Computed values

Crystal & Case & Method & Remark & Result \\
\hline
free-standing (100) slab of antipolar orthorhombic (Pbca) Hf$_{0.5}$Zr$_{0.5}$O$_{2}$ with 6 cation layers & indices based on a 10.0 × 5.2 × 5.1 Å unit cell, layered Hf/Zr ordering, 4 adsorbed H$_{2}$O per face, 27 Å² surface cell & r²SCAN+rVV10 & not checked against measurements & mean bond length in cation layer 1 (counted from the surface, mean of both faces) 2.131 Å; mean bond length in cation layer 2 (counted from the surface, mean of both faces) 2.142 Å; mean bond length in cation layer 3 (counted from the surface, mean of both faces) 2.141 Å \\
a free-standing (111) film of 5 cation layers cut from polar orthorhombic (Pca21) ZrO2 & polar axis c, at -1.5% biaxial strain, bare & r²SCAN+rVV10 & not checked against measurements & mean bond length in cation layer 1 (counted from the polarization's positive face) 2.118 Å; mean bond length in cation layer 2 (counted from the polarization's positive face) 2.128 Å; mean bond length in cation layer 3 (counted from the polarization's positive face) 2.128 Å; mean bond length in cation layer 4 (counted from the polarization's positive face) 2.129 Å; mean bond length in cation layer 5 (counted from the polarization's positive face) 2.113 Å \\
free-standing HfO$_{2}$ slab (parent phase: non-polar orthorhombic Pbcn, orientation: (100), cation layers: 4) & bare slab, Miller indices for a 4.9 × 5.7 × 5.2 Å cell & r²SCAN+rVV10 & not checked against measurements & mean bond length in cation layer 1 (counted from the surface, mean of both faces) 2.010 Å; mean bond length in cation layer 2 (counted from the surface, mean of both faces) 2.080 Å \\